Simulation summary

| crystal | functional | remark | energy of Be in the substitutional position above its ground-state configuration there [eV] | relative stability of the Be_Rh–V_Rh pair (energy above the most stable Be state there) [eV] | relative energy of the Be interstitial or interstitialcy, referenced to the most stable Be state there [eV] |
|---|---|---|---|---|---|
| intergranular diffusion of Be along the Σ5 (310)[001] symmetrical tilt boundary in fcc Rh | r²SCAN | this method missed its lab check | 0.48 | 1.73 | 0.00 |